Simulation summary

[LAK on r²SCAN geometries] low-density amorphous InGaZnO4 (4.75 g/cm³), Ga atom (bonded to 4 O; 3.38 Å from the defect) at an O vacancy holding one H (charge +1; as H on metal; the missing O was bonded to 1 In, 1 Ga and 1 Zn; nearest metals In at 2.0 Å, Zn at 2.0 Å, Ga at 3.4 Å, In at 3.6 Å and Zn at 4.1 Å) (remark: such values missed their lab check; a learned potential made the glass): quadrupole coupling C_Q of ⁷¹Ga = -26.1 MHz